formula & space group & case & functional & remark & formation energy at the VBM for charge state +5 [eV] \\
\hline
B-Ta$_{2}$O$_{5}$ & C2/c, monoclinic & Fe interstitial, at the chemical-potential limit giving the lowest formation energy, Δμ(Fe) = 0 eV (elemental reference) & r2SCAN with HSE06 band edges & a lower state may be missing; an unsure finite-size correction; not checked against measurements & -10.57 \\